Formula  Symmetry  Case  Theory  Remark  Minimum Cl–Sb interatomic distance in charge state +3 [Å]  Minimum Cl–Sb interatomic distance in charge state +1 [Å]
orthorhombic diantimony triselenide  #62  Cl in an interstitial position (Cl_i)  hybrid DFT (HSE06)  the guest may have taken a host atom's site  2.54  2.56